{"formula": "NbSi2", "sg": "P6222", "case": "Fe migration by the vacancy mechanism, on Nb's site, paired with a vacancy of Nb, rich limits set by the pure elements or spontaneous vacancies, ignoring other compounds", "xc": "RPBE on r2SCAN geometries", "remark": "the same calculation in r2SCAN missed its lab check; an upper bound; diffusion in real samples may be far faster", "Q with thermal equilibrium vacancies (Nb-rich limit) [eV]": 7.91, "Q with thermal equilibrium vacancies (Si-rich limit) [eV]": 6.33}
{"formula": "Ni2Al3", "sg": "P-3m1", "case": "Zr migration by the vacancy mechanism, on Al's site, paired with a vacancy of Al, rich limits set by the pure elements or spontaneous vacancies, ignoring other compounds", "xc": "PBEsol on r2SCAN geometries", "remark": "the same calculation in r2SCAN missed its lab check; an upper bound; diffusion in real samples may be far faster", "Q with thermal equilibrium vacancies (Ni-rich limit) [eV]": 2.52, "Q with thermal equilibrium vacancies (Al-rich limit) [eV]": 3.56}
{"formula": "IrO2", "sg": "P42/mnm", "case": "vacancy-assisted hafnium migration, Ir-site species + V_Ir pair, chemical-potential range cut off by elemental precipitation or spontaneous vacancies, stability against other compounds not imposed", "xc": "PBEsol on r2SCAN geometries", "remark": "the same calculation in r2SCAN missed its lab check; a structure wasn't relaxed in its final electronic state; diffusion in real samples may be far faster", "Q with thermal equilibrium vacancies (Ir-rich limit) [eV]": 7.64, "Q with thermal equilibrium vacancies (O-rich limit) [eV]": 4.98}
{"formula": "OsAl", "sg": "Pm-3m", "case": "vacancy-assisted gold migration, Al-site species + V_Al pair, chemical-potential range cut off by elemental precipitation or spontaneous vacancies, stability against other compounds not imposed", "xc": "PBEsol on r2SCAN geometries", "remark": "the same calculation in r2SCAN missed its lab check; a lower, disordered structure isn't counted; an upper bound; diffusion in real samples may be far faster", "Q with thermal equilibrium vacancies (Os-rich limit) [eV]": 6.04, "Q with thermal equilibrium vacancies (Al-rich limit) [eV]": 6.75}
{"formula": "Os", "sg": "P63/mmc", "case": "vacancy-assisted gallium migration, Os-site substitutional–vacancy pair, vacancy also on the Os site", "xc": "r²SCAN", "remark": "this method missed its lab check on differences between solutes", "intrinsic diffusion activation energy (equilibrium vacancies) [eV]": 5.79, "activation energy for diffusion with a frozen-in vacancy concentration [eV]": 2.52}
{"formula": "RuTi", "sg": "Pm-3m", "case": "vacancy-assisted antimony migration, Ru-site species + V_Ru pair, chemical-potential range cut off by elemental precipitation or spontaneous vacancies, stability against other compounds not imposed", "xc": "optB86b-vdW on r2SCAN geometries", "remark": "the same calculation in r2SCAN missed its lab check; a structure wasn't relaxed in its final electronic state; an upper bound; diffusion in real samples may be far faster", "Q with thermal equilibrium vacancies (Ru-rich limit) [eV]": 6.48, "Q with thermal equilibrium vacancies (Ti-rich limit) [eV]": 4.95}
{"formula": "MoP", "sg": "P-6m2", "case": "Rh migration by the vacancy mechanism, on P's site, paired with a vacancy of P, rich limits set by the pure elements or spontaneous vacancies, ignoring other compounds", "xc": "RPBE on r2SCAN geometries", "remark": "the same calculation in r2SCAN missed its lab check; an upper bound; diffusion in real samples may be far faster", "Q with thermal equilibrium vacancies (Mo-rich limit) [eV]": 2.97, "Q with thermal equilibrium vacancies (P-rich limit) [eV]": 4.23}
{"formula": "TiC", "sg": "Fm-3m", "case": "vacancy-assisted potassium migration, Ti-site species + V_Ti pair, chemical-potential range cut off by elemental precipitation or spontaneous vacancies, stability against other compounds not imposed", "xc": "RPBE on r2SCAN geometries", "remark": "the same calculation in r2SCAN missed its lab check; an upper bound; a lower path may be missing; diffusion in real samples may be far faster", "Q with thermal equilibrium vacancies (Ti-rich limit) [eV]": 4.64, "Q with thermal equilibrium vacancies (C-rich limit) [eV]": 4.14}
{"formula": "MoSi2", "sg": "I4/mmm", "case": "vacancy-assisted vanadium migration, Mo-site species + V_Mo pair, chemical-potential range cut off by elemental precipitation or spontaneous vacancies, stability against other compounds not imposed", "xc": "PBEsol on r2SCAN geometries", "remark": "the same calculation in r2SCAN missed its lab check; may not be converged with the cell's size; an upper bound; diffusion in real samples may be far faster", "Q with thermal equilibrium vacancies (Mo-rich limit) [eV]": 10.04, "Q with thermal equilibrium vacancies (Si-rich limit) [eV]": 8.23}
{"formula": "ZrSi2", "sg": "Cmcm", "case": "vacancy-assisted gold migration, on Si's site, paired with a Si vacancy, axes c < a < b, rich limits from the pure elements or spontaneous vacancy formation, competing phases ignored", "xc": "optB86b-vdW on r2SCAN geometries", "remark": "the same calculation in r2SCAN missed its lab check; diffusion in real samples may be far faster", "Q with thermal equilibrium vacancies (Zr-rich limit) [eV]": 1.48, "Q with thermal equilibrium vacancies (Si-rich limit) [eV]": 2.48}
{"formula": "TiTaN2", "sg": "I41/amd", "case": "vacancy-assisted silicon migration, ordered compound, not a random alloy, X_N–V_N pair (X = migrating atom)", "xc": "optB86b-vdW on r2SCAN geometries", "remark": "the same calculation in r2SCAN missed its lab check; diffusion in real samples may be far faster", "E_a for diffusion, equilibrium c_v, vs. N2 [eV]": 4.50}
{"formula": "HfC", "sg": "Fm-3m", "case": "vacancy-assisted iron migration, C-site species + V_C pair, chemical-potential range cut off by elemental precipitation or spontaneous vacancies, stability against other compounds not imposed", "xc": "RPBE on r2SCAN geometries", "remark": "the same calculation in r2SCAN missed its lab check; diffusion in real samples may be far faster", "Q with thermal equilibrium vacancies (Hf-rich limit) [eV]": 2.13, "Q with thermal equilibrium vacancies (C-rich limit) [eV]": 3.25}